NaMgF3 (space group Pm-3m)
functional: PBEsol
density: 2.924 g/cm³
mean distance to the nearest neighbour: 2.111 Å
lattice constant a: 3.898 Å
shortest distance from Mg to another atom: 1.949 Å
measured: a = 3.955 Å (perovskite, high-temperature form, above 900 C); NaMgF3 (neighborite, perovskite type, Pcmn, Pnma): density = 3.058 g/cm³ (X-ray density)

BP (space group R3m)
functional: r2SCAN+rVV10
density: 2.109 g/cm³
mean distance to the nearest neighbour: 1.849 Å
lattice constant a: 3.202 Å
lattice constant c: 11.12 Å
mean distance from the P site to its 3 nearest neighbours: 1.849 Å
measured: BP (F-43m): density = 2.971 g/cm³

ordered Hf2TiSi0.5Ge0.5O8 (space group P-4m2)
functional: PBEsol
density: 6.948 g/cm³
mean distance to the nearest neighbour: 1.802 Å
lattice constant a: 6.691 Å
lattice constant c: 6.227 Å
mean distance from the Ti site to its 4 nearest neighbours: 1.789 Å

Pb4Sb2O (space group I4/mmm)
functional: PBE
density: 8.874 g/cm³
mean distance to the nearest neighbour: 2.769 Å
lattice constant a: 4.949 Å
lattice constant c: 16.63 Å
mean distance from the Pb site to its first shell of neighbours: 2.577 Å

TbIn2Ga (space group Fm-3m)
functional: PBEsol
density: 8.052 g/cm³
mean distance to the nearest neighbour: 3.131 Å
lattice constant a: 7.231 Å
mean distance from the In site to its 8 nearest neighbours: 3.131 Å

Rb3MnF6 (space group I4/mmm)
functional: PBEsol
density: 3.781 g/cm³
mean distance to the nearest neighbour: 2.181 Å
lattice constant a: 6.174 Å
lattice constant c: 9.801 Å
mean distance from the Mn site to its 6 nearest neighbours: 1.966 Å

NbS2 (space group I4_1/amd)
functional: PBEsol
density: 4.711 g/cm³
mean distance to the nearest neighbour: 2.410 Å
lattice constant a: 4.815 Å
lattice constant c: 9.550 Å
mean distance from the S site to its 3 nearest neighbours: 2.439 Å
measured: NbS2 (rhombohedral, R3m): density = 4.4 g/cm³ (298 K)

ordered Sn0.5Ge0.5 (space group P3m1)
functional: r2SCAN
density: 6.690 g/cm³
mean distance to the nearest neighbour: 2.929 Å
lattice constant a: 3.321 Å
lattice constant c: 9.947 Å
mean distance from the Ge site to its 12 nearest neighbours: 3.125 Å

CaIn2SiGe (space group I4mm)
functional: PBEsol
density: 5.232 g/cm³
mean distance to the nearest neighbour: 2.765 Å
lattice constant a: 4.302 Å
lattice constant c: 12.70 Å
mean distance from the Ca site to its 8 nearest neighbours: 3.271 Å

VNbO4 (space group I-4m2)
functional: PBEsol
density: 4.812 g/cm³
mean distance to the nearest neighbour: 1.969 Å
lattice constant a: 3.857 Å
lattice constant c: 9.641 Å
mean distance from the V site to its 6 nearest neighbours: 1.988 Å

beta-NaS
functional: PBEsol
density: 2.119 g/cm³
mean distance to the nearest neighbour: 2.512 Å
lattice constant a: 4.455 Å
lattice constant c: 10.04 Å
shortest distance from Na to another atom: 2.790 Å
measured: density = 2.05 g/cm³ (β, Li2O2 type), a = 4.494, c = 10.228 Å (β, Li2O2 type, X-ray diffraction)

VAlCSi (space group R3m)
functional: PBE
density: 4.095 g/cm³
mean distance to the nearest neighbour: 2.170 Å
lattice constant a: 2.948 Å
lattice constant c: 19.08 Å
mean distance from the V site to its 3 nearest neighbours: 2.073 Å

ordered SrHf0.5Ti0.5O3 (space group P4/mmm)
functional: PBEsol
density: 6.437 g/cm³
mean distance to the nearest neighbour: 2.130 Å
lattice constant a: 4.015 Å
lattice constant c: 7.962 Å
mean distance from the Ti site to its 6 nearest neighbours: 1.976 Å

Zn3GeSSe2Te (space group Pm)
functional: PBE
density: 4.997 g/cm³
mean distance to the nearest neighbour: 2.483 Å
lattice constant a: 6.947 Å
lattice constant b: 4.024 Å
lattice constant c: 7.041 Å
β of the conventional cell: 98.14 °

Pb2CuO3 (space group Immm)
functional: PBEsol
density: 9.847 g/cm³
mean distance to the nearest neighbour: 2.145 Å
lattice constant a: 3.477 Å
lattice constant b: 3.944 Å
lattice constant c: 12.94 Å
mean distance from the Pb site to its 7 nearest neighbours: 2.619 Å

half-Heusler ZrNiGe (space group F-43m)
functional: PBEsol
density: 7.494 g/cm³
mean distance to the nearest neighbour: 2.521 Å
lattice constant a: 5.821 Å
mean distance from the Zr site to its 4 nearest neighbours: 2.521 Å

layered hexagonal AlN (space group P6_3/mmc)
functional: PBEsol
density: 3.473 g/cm³
mean distance to the nearest neighbour: 1.907 Å
lattice constant a: 3.303 Å
lattice constant c: 4.150 Å
shortest distance from Al to another atom: 1.907 Å
measured: AlN (P63mc): density = 3.255 g/cm³ (ceramic, 98-99.8% purity)

La2CuTiSe6 (space group Fm-3m)
functional: PBEsol
density: 6.255 g/cm³
mean distance to the nearest neighbour: 2.612 Å
lattice constant a: 9.713 Å
mean distance from the Se site to its 2 nearest neighbours: 2.428 Å

Ba3HfF10 (space group Pmmm)
functional: PBE
density: 5.791 g/cm³
mean distance to the nearest neighbour: 2.396 Å
lattice constant a: 3.969 Å
lattice constant b: 7.093 Å
lattice constant c: 7.951 Å
mean distance from the Ba site to its first shell of neighbours: 2.855 Å

Cd2PdIn (space group F-43m)
functional: r2SCAN
density: 9.614 g/cm³
lattice constant a: 6.755 Å
mean distance from the Cd site to its 8 nearest neighbours: 2.925 Å

ZnSiCS (space group P3m1)
functional: PBEsol
density: 4.128 g/cm³
mean distance to the nearest neighbour: 2.032 Å
lattice constant a: 3.290 Å
lattice constant c: 5.902 Å
mean distance from the Zn site to its first shell of neighbours: 2.012 Å

TiPtCo2Si4 (space group Pm)
functional: PBEsol
density: 7.302 g/cm³
mean distance to the nearest neighbour: 2.331 Å
lattice constant a: 5.254 Å
lattice constant b: 3.573 Å
lattice constant c: 5.733 Å
β of the conventional cell: 90.78 °

Ga4InAs5 (space group R3m)
functional: PBE
density: 5.117 g/cm³
mean distance to the nearest neighbour: 2.503 Å
lattice constant a: 4.128 Å
lattice constant c: 50.67 Å
mean distance from the In site to its 4 nearest neighbours: 2.617 Å

cubic BAs (space group F-43m)
functional: PBE
density: 5.102 g/cm³
mean distance to the nearest neighbour: 2.085 Å
lattice constant a: 4.815 Å
mean distance from the As site to its 4 nearest neighbours: 2.085 Å
measured: density = 5.22 g/cm³ (zincblende, 300 K), a = 4.777 Å (cubic, 298 K)